r2SCAN+rVV10 run on Mo(110) with 0.9 Cl/nm² on the terrace, etch step *MoO2Cl + *Cl → MoO2Cl2(g) (the Mo is an adatom, and takes Cl from the terrace), in-plane supercell area: 1.12 nm2 (remark: not checked against measurements) finished: reaction energy (to the separated products) = 6.08 eV, reaction energy (to the adsorbed products, before desorption) = 0.66 eV, desorption energy of the gaseous product = 5.42 eV, reaction energy (to the adsorbed product in its lowest form found) = 0.51 eV, desorption energy of the gaseous product (from its lowest adsorbed form found) = 5.57 eV
r2SCAN+rVV10//rev-vdW-DF2 run on cyclo[CH(SiI₃)CHCHCHCH]* → cyclo[CH(SiI₂)CHCHCHCH]* + I* on Si-terminated IrSi(011) (b < a < c) (remark: not checked against measurements) finished: reaction energy (each species adsorbed separately) = -2.32 eV
optB88-vdW//r2SCAN+rVV10 run on bare Co(0001), reaction Ti(NMe2)4 → Ti(NMe2)3* + NMe2* (Ti(NMe2)4 = tetrakis(dimethylamido)titanium), 0.84 nm² cell (remark: not checked against measurements) finished: reaction energy (from the separated reactants to the adsorbed products) = -1.93 eV
r2SCAN+rVV10//rev-vdW-DF2 run on *CH₃CH₂C(O)CHCHCHCH → *CH₃CHC(O)CHCHCHCH + *H over Ir(111) (remark: not checked against measurements) finished: reaction energy (each species adsorbed separately) = -0.59 eV